Computed values

CH₃CH₂OH on Me-amd-precovered Ru(0001) (3.1 Me-amd/nm²), 1.59 nm² cell, Me-amd: N,N'-dimethylacetamidinate; r2SCAN+rVV10//rev-vdW-DF2 (remark: the same calculation in rev-vdW-DF2 missed its lab check on clean surfaces); adsorption energy ΔE_ads (exothermic negative): -0.59 eV
a-InZnO (In:Zn = 2:1), In atom (bonded to 5 O; to 6 O without the defect; 2.55 Å from the defect) at an O vacancy holding one H (charge -1; as H on metal; the missing O was bonded to 3 In and 1 Zn; nearest metals In at 1.9 Å, In at 2.1 Å, In at 2.6 Å, Zn at 2.7 Å and In at 2.9 Å); LAK on r2SCAN geometries (remark: such values missed their lab check, which had only other elements; a learned potential made the glass; it may ionize in a larger cell; metals trap two of the electrons, and in HSE06 such forms are almost never as stable as charge +1); ¹¹⁵In C_Q: -204 MHz
SiO₂(101) (α-cristobalite, 4.9 single silanols/nm²), band of the O-H stretch of weakly hydrogen-bonded OH bonded to Si (one mode per cell) at the reacting site after the step O-SiMe3* + AlMe2(OiPr) → O-AlMe(OiPr)* + SiMe4 (earlier: SiMe3(NMe2) binds at O-H and loses NMe2 as HNMe2), cell area 1.6 nm²; DFT-PBEsol (remark: the product may have lower forms); average bond length for the stretching mode: 0.988 Å
the transition state of the gas-phase protolysis RhF6 + HCOOH → Rh(HCOO)F5 + HF, quartet path, step 2 of 3; ωB97X-D3(BJ); magnitude of the imaginary vibrational frequency: 204 cm⁻¹; F···O separation in the additional bonding contact between the reactants: 1.96 Å; Mayer bond order (MBO) of the additional F–O bond linking the reactants: 0.31; Hirshfeld partial charge summed over the first reactant's atoms: -0.22 e; spin density summed over the first reactant's atoms: 2.69
tetragonal STO, point defect Co_Ti, N↑ − N↓ equivalent to 1 μB at q = 0 and 2 μB at q = -1, higher-lying local minimum at q = -1; DD-r2SCAN + one-dimensional multiphonon theory with HSE06 coupling (remark: the spin is unsure; a lower electronic state was found; depends on the cell's size; may include a distortion of the host itself; other routes probably dominate; such values missed their lab check badly, and real capture can be far faster); direct multiphonon-emission cross section for valence-band hole capture at 300 K, q = -1: 3.2e-15 cm²
amorphous indium gallium zinc oxide with an atomic ratio of In:Ga:Zn = 1:1:4, O atom (bonded to 4 Zn; 2.79 Å from the defect) at an O vacancy with one H 2.1 Å away (charge -1; as H on metal; the missing O was bonded to 1 Ga and 2 Zn; the metals nearest to the vacant site are Ga at 1.5 Å, Zn at 1.6 Å, Zn at 1.9 Å, Ga at 3.3 Å and Zn at 3.4 Å); HSE06 on r2SCAN geometries (remark: such values missed their lab check; a learned potential made the glass; it may ionize in a larger cell; metals trap two of the electrons, and in HSE06 such forms are almost never as stable as charge +1); ¹⁷O QCC (C_Q): 2.64 MHz
c-boron nitride, Hᵢ–Be_B pair, charge -1, spin 1/2, about C3v symmetry, nucleus: N with 3 B at 1.52 Å and 1 Be at 1.64 Å, 3.13 Å from the atom with the most spin; DFT-HSE06 (remark: this charge is never the stable one); ¹⁴N Fermi contact hyperfine constant: 8.66 MHz; ¹⁴N anisotropic hyperfine constant b (A∥ = a + 2b): 0.62 MHz; ¹⁴N nuclear quadrupole coupling constant: -2.08 MHz; EFG asymmetry parameter η: 0.00; spin-up minus spin-down electron count in the atom's Voronoi cell: 0.010 electrons; s contribution to the site's PAW-sphere spin magnetisation: 0.003 electrons
gas-phase dissociation Ru(acac)2(cod) → Ru(acac)(cod) + acac, acac: acetylacetonato, cod: 1,5-cyclooctadiene; PBE0-D3(BJ)//ωB97X-D3(BJ) (remark: not checked against measurements); bond dissociation energy D_0: 2.75 eV